| compound | symmetry | system | functional | remark | net spin on the atom (in its Voronoi cell) [electrons] |
|---|---|---|---|---|---|
| 4H-carborundum | - | Pt dopant on a Si site, 4H polytype, charge -1, spin 3/2, on the hexagonal site of Si, about C3v symmetry, nucleus: Si with 4 C at 1.84 to 1.90 Å, 3.09 Å from the atom with the most spin, mean of 6 alike | PBEsol on HSE06 geometries | - | 0.036 |
| HfO2 | Pca21 | C on O's site next to Ti on Hf's site, charge -1, spin 1/2, on the O site with 3 Hf at a mean 2.10 Å, about C1 symmetry, nucleus: Ti with 1 C at 1.89 Å and 6 O at 2.07 to 2.38 Å, part of the defect, 1.89 Å from the atom with the most spin | r2SCAN on HSE06 geometries | this charge is never the stable one; the electron may be partly the host's own | 0.099 |